monoclinic FeS2I (#12) (+3% equibiaxial strain in (001)) was studied in r2SCAN, where its DOS within ~0.4 eV of EF equals 0.457 states/eV per atom and its largest atomic spin magnetic moment equals 0.995 Bohr magnetons. rhombohedral Mg3CdPbO6 (#160) (at the lattice parameters of Mg3CdSnO6) was studied in PBEsol, where its DOS within ~0.4 eV of EF equals 0.426 states/eV per atom. Within LDA, monoclinic C6Cl2Sb2S4 (#14) is found to have a DOS within ~0.4 eV of EF of 0.087 states/eV per atom. Within rev-vdW-DF2, monoclinic In6PBi2Sb3 (#8) (+3% axial strain along [001] at fixed cross-section) is found to have a DOS within ~0.4 eV of EF of 0.122 states/eV per atom. tetragonal Sn3CGe2 (#115) was studied in PBEsol, where its DOS within ~0.4 eV of EF equals 0.169 states/eV per atom. Within vdW-DF-C09, tetragonal Au3Ni5 (#119) (FM state) is found to have a DOS within ~0.4 eV of EF of 1.505 states/eV per atom, a degree of spin polarisation around EF of -51.27 % and a largest atomic spin magnetic moment of 0.521 Bohr magnetons. Within PBEsol, monoclinic Zr8Co2N (#12) (under uniaxial strain of -2.4% in the [010] direction) (remark: doubtful: the average over energy may be far from the value at the Fermi level itself, and can even change the other way) is found to have a DOS within ~0.4 eV of EF of 0.922 states/eV per atom. Within PBEsol, orthorhombic PtPdSb4 (#74) is found to have a DOS within ~0.4 eV of EF of 0.330 states/eV per atom and an energy relative to the ordered P4/mmm structure of 0.540 meV/atom. cubic Au2Al3Zn (#224) was studied in WC (remark: doubtful), where its DOS within ~0.4 eV of EF equals 0.353 states/eV per atom. Within LDA, Nb4TeS7 (P3m1) (+1.12% shear strain between [11-20] and [0001]) is found to have a DOS within ~0.4 eV of EF of 0.549 states/eV per atom. Within HISS, tetragonal Ta2Ir5RuC4 (#139) is found to have a DOS within ~0.4 eV of EF of 0.268 states/eV per atom. trigonal MoRuIrO6 (#164) (P-3m1 ordering, 33% unlike pairs) was studied in PBEsol (remark: not the ground state), where its DOS within ~0.4 eV of EF equals 0.354 states/eV per atom, its degree of spin polarisation around EF equals -19.79 %, its largest atomic spin magnetic moment equals 1.606 Bohr magnetons and its energy relative to the ordered P3m1 structure equals 2.830 meV/atom. Ir2Pd2CoNi3Si4 (Fmm2) (+2.25% shear strain between [010] and [100]) was studied in BLYP, where its DOS within ~0.4 eV of EF equals 0.521 states/eV per atom. monoclinic Y4GeSe3 (#13) (at the lattice parameters of Sc4GeSe3) was studied in PBEsol, where its DOS within ~0.4 eV of EF equals 0.292 states/eV per atom. monoclinic Mn3Pt5 (#10) was studied in PBEsol, where its DOS within ~0.4 eV of EF equals 0.683 states/eV per atom and its largest atomic spin magnetic moment equals 3.611 Bohr magnetons. orthorhombic Hf2Zr2Pt3Au (#42) was studied in HSE06, where its DOS within ~0.4 eV of EF equals 0.705 states/eV per atom.